First-principles data

Compound; Symmetry; Case; Method; Surface energy [J/m²]
In5Se8; F-43m; (100) surface; r²SCAN+rVV10; 0.21
CoBe3; P4/mmm; (100) surface; r2SCAN meta-GGA; 2.48
IrMg2Ge2(20-1); C2/m; -; r2SCAN meta-GGA; 0.91
PdGeS(010); Pca2_1; -; r2SCAN meta-GGA; 0.63